DFT results

## wurtzite gallium(III) nitride (space group P6$_3$mc), Mn–Li complex (Mn$_{\mathrm{Ga}}$–Li$_{\mathrm{i}}$), charge 0, spin 5/2, about Cs symmetry, nucleus: Ga with 4 N at 1.90 to 2.02 Å and 1 Li at 2.33 Å, 3.42 Å from the atom with the most spin, mean of 2 alike
r2SCAN on HSE06 geometries results
remark: the isotropic part lacks core polarization; in a test radical the isotropic part was over 25% off the all-electron value
isotropic ⁶⁹Ga hyperfine coupling a: 15.5 MHz
axial ⁶⁹Ga hyperfine coupling b (A∥ = a + 2b): 0.71 MHz